Simulation summary

oxygen vacancy near the GeO₂/Ge(111) interface, a-GeO₂ side, 3.0 Å from interface 1, site with 2 Ge nearest neighbors by HSE06 (remark: one site in one model; one charge is only metastable; not converged with the cell's size; this method missed its lab check) => thermodynamic transition level ε(+2/0) relative to the Ge valence band maximum -0.89 eV, (+2/0) charge transition level below the CBM of Ge 1.56 eV, (+2/0) charge transition level above the a-GeO₂ VBM 2.49 eV, trap level (+2/0) below EC of a-GeO₂ 2.69 eV
a Ge vacancy near the interface of HfO2 on Ge(001), 7.5 Å into the Ge from interface 1, the upper (001) face of Ge against HfO2, at a site bonded to 4 Ge by HSE06 (remark: one site in one model; one charge is only metastable; not converged with the cell's size; an unsure charge correction; this method missed its lab check) => thermodynamic transition level ε(-3/-4) relative to the Ge valence band maximum 0.99 eV, (-3/-4) charge transition level below the CBM of Ge -0.33 eV, (-3/-4) charge transition level above the a-HfO₂ VBM 2.79 eV, trap level (-3/-4) below EC of a-HfO₂ 2.77 eV
a Ge vacancy near the interface of SiO2 on Ge(001), 3.4 Å into the Ge from interface 1, at a site bonded to 4 Ge by HSE06 (remark: one site in one model; one charge is only metastable; not converged with the cell's size; this method missed its lab check) => thermodynamic transition level ε(-2/-3) relative to the Ge valence band maximum 0.80 eV, (-2/-3) charge transition level below the CBM of Ge -0.13 eV, (-2/-3) charge transition level above the a-SiO₂ VBM 4.19 eV, trap level (-2/-3) below EC of a-SiO₂ 3.28 eV, thermodynamic transition level ε(-3/-4) relative to the Ge valence band maximum 1.06 eV, (-3/-4) charge transition level below the CBM of Ge -0.40 eV
a Ge vacancy near the interface of pseudomorphic Ge on Si(001), 8.0 Å into the Ge from interface 1, at a site bonded to 4 Ge by TASK (remark: one site in one model; the same calculation in HSE06 missed its lab check) => thermodynamic transition level ε(-1/-2) relative to the Ge valence band maximum 0.24 eV